r²SCAN predicts that a vacancy of Si next to interstitial H in zinc-blende SiGe (F-43m) (an ordered alloy, charge +1) (remark: such values missed their lab check; one k-point can split like atoms by about 0.3 eV) has an initial-state Ge 2p BE shift vs. pristine bulk (one atom, 2.0 Å from defect center) of -0.17 eV and an initial-state contribution to the Ge 2p XPS binding-energy shift from the pristine crystal, averaged over 3 atoms 2.5 Å from the defect centre of 0.57 eV.